First-principles data

Calculations on K₃EuSi₃O₁₀H₂ in Pnma, No. 62 with r²SCAN shifted to the HSE06 gap yield an E_onset (direct absorption, α = 1/μm) of 4.21 eV, a calculated blueshift of the absorption onset from the bandgap of 0.12 eV, an E_onset (direct absorption, α = 10/μm) of 4.27 eV, a direct absorption coefficient at 589 nm of 0.00 per μm and a η_max of an ideal 0.5 μm thick solar cell (direct transitions only) of 0.0 %.

Calculations on K2RaNb2O7 in I4/mmm with r²SCAN + spin-orbit coupling yield a r2SCAN E_g w/ SOC of 1.61 eV.

Calculations on Cu₂CoAs₂O₈ in P1̄, No. 2 with HSE06 yield a magnitude of the largest Co magnetic moment within atomic spheres of 2.56 μ_B and a magnitude of the largest Cu magnetic moment within atomic spheres of 0.77 μ_B.

Calculations on ULi₂F₅ in Pmmn, No. 59 with r²SCAN+U yield an electron effective mass of 0.86 m_e.

Calculations on La3Ru2Cu4 in C2/m with r2SCAN yield a mean Bader atomic volume of lanthanum of 22.0 Å³, a mean Bader atomic volume of ruthenium of 24.3 Å³ and a mean Bader atomic volume of copper of 18.1 Å³.

With r2SCAN, we obtain for SrP₂O₆ (strontium metaphosphate) in C2/c, No. 15 a NN P–O separation of 1.47 Å and a NN Sr–O separation of 2.41 Å.

Calculations on Ga₃CuY₂ in Pmm2, No. 25 with r2SCAN yield an Y-4d N(E_F) per eV per Y atom of 0.89, a Cu-3d N(E_F) per eV per Cu atom of 0.13, a Ga-4s N(E_F) per eV per Ga atom of 0.015 and a Ga-4p N(E_F) per eV per Ga atom of 0.30.

With r²SCAN+rVV10, we obtain for C₂₁H₃₀CuF₆Sb in R3, No. 146 a number of electrons in occupied 5p states per Sb atom of 0.8, an occupied Sb 5p band centre relative to the VBM of -6.21 eV, a number of electrons in occupied 1s states per H atom of 0.7, an occupied H 1s band centre relative to the VBM of -4.56 eV, a number of electrons in occupied 2p states per F atom of 5.6 and an occupied F 2p band centre relative to the VBM of -4.12 eV.

With r2SCAN, we obtain for Ba3Al2Ge2 in Immm a shear modulus of 22.6 GPa, a Young's modulus E of 56.2 GPa, a negative ratio of transverse to axial strain of 0.24, a crystallographic density D_x of 4.51 g/cc, a bulk modulus −V(∂P/∂V) of 36.0 GPa and a universal anisotropy index A^U of 0.69.

With r2SCAN, we obtain for InVO₄ (indium vanadate) in I4₁/amd, No. 141 a crystallographic density D_x of 5.20 g/cc. Experimentally, InVO4 (phase not stated) has a density of 4.61 g/cm³ (crystalline phase).

With r2SCAN, we obtain for SnRh₃ in P6₃/mmc, No. 194 an atomic volume of 15.1 A^3/atom.

With r2SCAN, we obtain for AlGaAgMg₂ in P2₁/m, No. 11 a reflectance at 450 nm of 76 %, a reflectance at 550 nm of 72 %, a reflectance at 633 nm of 66 % and a reflectance at 650 nm of 65 %.

With HSE06, we obtain for TmLa₂Na₃Te₆ in C2/m, No. 12 (remark: 4f levels left out) a calculated E_g^dir of 2.40 eV, a calculated SOC-corrected band gap of 1.76 eV and a calculated lowest direct energy gap with spin–orbit effects of 2.30 eV.

Calculations on Cr₂Cs₃O₈H in C2/m, No. 12 with r²SCAN + spin-orbit coupling yield a r2SCAN E_g w/ SOC of 3.22 eV.

Calculations on Y2WC2 in P42/mnm with r2SCAN yield a DOS(E_F) of 0.38 per eV per atom.

Calculations on ZnCu₁₄Rh in Amm2, No. 38 with r2SCAN yield a maximum ρλ over the transport axes of 15.6 ×10⁻¹⁶ Ω m².

Calculations on AgF (silver(I) fluoride) in P6₃/mmc, No. 194 with r2SCAN yield an electron effective mass of 0.44 m_e.

With r2SCAN, we obtain for AlCu₃Y₂Ge₄ in P4̄m2, No. 115 an Im ε_inter at ħω = 3 eV of 18 and an Im ε_inter at ħω = 5 eV of 9.0.

With r²SCAN+rVV10, we obtain for PuAc₂Na₃Se₆ in C2/m, No. 12 a number of electrons in occupied 4p states per Se atom of 4.7 and an occupied Se 4p band centre relative to the VBM of -2.15 eV.

Calculations on Ir₅Co₃ in C2/c, No. 15 with r2SCAN yield an atomic volume of 13.1 A^3/atom.

With r2SCAN, we obtain for AlZn₄Ba₂Si₃ in P4̄m2, No. 115 a barium electric field gradient (V_zz) of 5.02 ×10²¹ V/m², a Ba-site field-gradient asymmetry parameter of 0.61, an abs(C_Q) for Ba of 28.6 MHz, a highest Ba NQR frequency of 15.2 MHz, an aluminum electric field gradient (V_zz) of -3.73 ×10²¹ V/m² and an Al-site field-gradient asymmetry parameter of 0.00.

With r²SCAN+rVV10, we obtain for C₄H₄BrKN₂O₃ in P2₁/c, No. 14 an abs(C_Q) for Br of 26.8 MHz and a highest Br NQR frequency of 15.2 MHz.

Calculations on AgPdNi in P4/nmm, No. 129 with r2SCAN yield a shear modulus of 47.0 GPa, a Young's modulus E of 128 GPa, a negative ratio of transverse to axial strain of 0.36, a crystallographic density D_x of 10.6 g/cc, a bulk modulus −V(∂P/∂V) of 151 GPa and a universal anisotropy index A^U of 1.6.

With r²SCAN+rVV10, we obtain for Bi₄Ca₄Sr₃ in Immm, No. 71 a net spin moment with SOC of 1.99 μB per formula unit.